DFT results

Q: What does r2SCAN give for ScRh2B3 in Cmcm?
A: The theoretical density is 7.34 g/cm3.

Q: What does r2SCAN give for Ba2PdAg3Sn4 in P-4m2?
A: The theoretical density is 7.44 g/cm3.

Q: What does r2SCAN give for CaBiO(CO3)F in Pcca?
A: The theoretical density is 5.86 g/cm3.
In the lab, CaBiO(CO3)F (kettnerite, P4/nmm) shows a density of 5.8 g/cm³ (specific gravity).

Task: estimate the r2SCAN result for CuMgPdF₆ in P4₂nm.
Answer: theoretical density 4.74 g/cm3

Q: What does r2SCAN give for double perovskite Ba₂CdReO₆?
A: The theoretical density is 7.66 g/cm3.

Task: estimate the r2SCAN result for Ba₃Sr₆Ca₂ in C2/m.
Answer: theoretical density 2.71 g/cm3

Task: estimate the r2SCAN result for Ba₄In₂N in I4₁/amd.
Answer: theoretical density 5.43 g/cm3

Task: estimate the r2SCAN result for Ba₄ZnGa₃ in Pmm2.
Answer: theoretical density 4.95 g/cm3